Computed values

Within PET-MAD-S 1.6 (machine-learned potential), CdP4SeTl4 (No. 160) is found to have an average volume per atom of 27.9 Å^3/atom.